Computed values

Sn6Te3Se2 (space group C2/m)
functional: AM05
remark: doubtful: it includes the strain energy of another functional's geometry
energy of mixing from Sn6Se5 and Sn6Te5 in the C2/m structure: -5.845 meV/atom